Sn₃SiO₈ in No. 12
functional: DFT (PBEsol)
electron effective mass m*: 0.22 m₀

Hf₂S₃Se in No. 8
functional: HSE06@PBE
calculated minimum vertical band gap: 0.855 eV

ZrAg₂CaTe₄ in No. 35
functional: DFT (PBE)
remark: doubtful
harmonic average of the effective mass of holes over crystal directions: 0.224 m₀

Ga₄Se₃S in No. 156
functional: PBE0@PBE
calculated minimum vertical band gap: 2.575 eV